orthorhombic TaCrS4 in Cmmm; DFT (PBE); magnetic moment 0.44 Bohr magnetons per atom
tetragonal ordered PbHf0.5Zr0.5O3 in P4/mmm; DFT (PBEsol) (remark: doubtful); effective mass of electrons 0.26 m_0
Sr2BiTaO6 in Amm2, -1% biaxial strain in the (010) plane; DFT (PBEsol); volume per atom 16.3 Å3/atom
WTiV2O8 in P2/m; revPBE; average DOS within approximately ±0.4 eV of the Fermi level 0.457 states/eV per atom; degree of spin polarisation around E_F 81.23 %; largest single-site spin moment (m_max) 1.374 μ_B